Computed values

With r2SCAN+U, we obtain for CoCO3 (No. 62) an electron effective mass of 15.00 m_e.
With r2SCAN meta-GGA, we obtain for ordered In0.5Ga1.5O3 (No. 2) an electron effective mass of 0.25 m_e.
Calculations on Ra3HgNb2O9 (No. 164) with r2SCAN meta-GGA yield an electron effective mass of 1.10 m_e.
With r2SCAN+rVV10, we obtain for TlAgScCl6 (No. 5) an electron effective mass of 11.00 m_e.
With r2SCAN+rVV10, we obtain for SrAs4 (No. 92) an electron effective mass of 0.73 m_e.
Calculations on CuZn2(PO4)2 (P-1) with r2SCAN meta-GGA yield an electron effective mass of 29.00 m_e.
With r2SCAN meta-GGA, we obtain for K4WO5 (No. 2) an electron effective mass of 1.00 m_e.
With r2SCAN+rVV10, we obtain for (NH4)2TcCl6 (No. 225) an electron effective mass of 2.00 m_e.
With r2SCAN meta-GGA, we obtain for SrCoIO6 (No. 149) an electron effective mass of 3.40 m_e.
With r2SCAN+rVV10, we obtain for LiTl(IO3)4 (No. 2) an electron effective mass of 1.40 m_e.
Calculations on La2NICl2 (No. 12) with r2SCAN+rVV10 yield an electron effective mass of 3.90 m_e.
Calculations on NiSi3P4 (No. 121) with r2SCAN meta-GGA yield an electron effective mass of 0.49 m_e.
With r2SCAN meta-GGA, we obtain for NaAlW2O8 (C2/c) an electron effective mass of 3.40 m_e.
Calculations on BaAl2Si2O8 (C2/c) with r2SCAN meta-GGA yield an electron effective mass of 0.48 m_e.
With r2SCAN meta-GGA, we obtain for Ca4BiO(PO4)3 (No. 11) an electron effective mass of 1.80 m_e.
Calculations on CaBiPuO6 (No. 163) with r2SCAN meta-GGA yield an electron effective mass of 18.00 m_e.
With r2SCAN meta-GGA, we obtain for Cu3O3F (No. 2) an electron effective mass of 1.90 m_e.
With r2SCAN+rVV10, we obtain for KLaSiTe4 (No. 4) an electron effective mass of 1.10 m_e.
With r2SCAN+U+rVV10, we obtain for InTi2Br8 (No. 12) an electron effective mass of 2.90 m_e.
Calculations on Ba2RuOF6 (No. 9) with r2SCAN meta-GGA yield an electron effective mass of 0.17 m_e.
Calculations on MnVCl4 (No. 74) with r2SCAN+U yield an electron effective mass of 2.40 m_e.
With r2SCAN meta-GGA, we obtain for AgCrSe2 (No. 164) an electron effective mass of 0.33 m_e.
With r2SCAN meta-GGA, we obtain for Ba3Ta2O8 (No. 166) an electron effective mass of 0.45 m_e.
Calculations on C16H16BrNO4 (No. 9) with r2SCAN+rVV10 yield an electron effective mass of 14.00 m_e.